Calculated properties

bare W(110) vs. amorphous Si$_3$N$_4$, NH$_2$ and NH densities 4.3 and 4.3 nm⁻², initial uptake of tetrakis(dimethylamido)hafnium after the inhibitor 1,3-dimethylimidazol-2-ylidene (100 Pa; a full layer wherever it stays), precursor supplied at 10 Pa / transition-state theory on optB88-vdW//r2SCAN+rVV10 (no better than guessing on published processes) (remark: r2SCAN+rVV10 missed its lab check on sticking probabilities; first steps on ideal surfaces, not a film's selectivity; one patch of a glass that a learned potential made; the slab has a lower form; this approach missed its lab check on selectivity; uptake on W(110) is rough) / log10 of the uptake rate on W(110) over that on Si3N4 (150 °C) -18.5 / log10 of the uptake rate on W(110) over that on Si3N4 (250 °C) -15.3 / log10 of the uptake rate on W(110) over that on Si3N4 (350 °C) -12.9